Computed values

crystal, symmetry, case, theory, remark, result
C2H4S2, Pna21, +1.5% shear strain between [010] and [100], HSE06+D3, doubtful: the cell may not be fully relaxed, theoretical lowest direct band-gap energy E_dir 3.280 eV; strain energy E_s 0.099 meV/atom
BaAg4Sb2, R-3m, -, r2SCAN, -, ΔH_f -0.40 eV atom⁻¹
Hf3CoNi2Si3, P3m1, "+4.5% uniaxial strain along [0001], other dimensions held", PBEsol, -, density of states within about 0.2 eV of the Fermi energy 0.665 states/eV per atom; strain energy E_s 19.73 meV/atom; axial stress under uniaxial loading (tensile positive) 8.272 GPa
Co3Au3In2, Pm, -, HSE06, doubtful: it includes the strain energy of another functional's geometry, ΔH_f -0.08 eV atom⁻¹
YLu2Sc3Pd6, Immm, -, r2SCAN, -, theoretical bandgap 0.00 eV
carbon ditelluride, Pbcn, +1.2% biaxial strain in the (001) plane, DD-PBE0, -, theoretical bandgap 1.98 eV
BaLaFeHfO6, I-4, -, PBEsol, not the ground state, atomic volume 13.1 Å³ per atom
SrNi2Pb2, I4/mmm, -, RPA@r2SCAN, -, ΔH_f -0.15 eV atom⁻¹
Al2In4SbPAs4, Cm, -, PBEsol, -, B_0 60 GPa
Mg2Y2O5, P63/mmc, -, MACE-MPA-0 (machine-learned potential), -, single-crystal elastic constant C44 50.64 GPa; isotropic Poisson ratio (VRH) 0.312; aggregate compressional wave velocity V_P 6.912 km s⁻¹; isotropic aggregate V_S 3.613 km s⁻¹; elastic-constant Debye temperature T_D 491.6 K
RuZn7, Fm-3m, -, LDA, -, density of states within about 0.2 eV of the Fermi energy 0.486 states/eV per atom
Mg8Pt4Pd2ZnAu, P2/m, -, BEEF-vdW, -, ΔH_f -0.71 eV atom⁻¹
Ni5Cu4In2Sb, P3m1, -, vdW-DF, -, density of states within about 0.4 eV of the Fermi energy 0.666 states/eV per atom
C12H12Br2Cl2CuN2, P-1, +1.5% biaxial strain in the (001) plane, HSE06+D3, -, largest atomic spin magnetic moment 0.584 μ_B
TaMo3, Immm, -, BEEF-vdW, -, density of states within about 0.2 eV of the Fermi energy 0.472 states/eV per atom
Ti2Rh2MgZn, C2/m, -, r2SCAN, -, mean Mg-site bond distance (CN = 12) 2.814 Å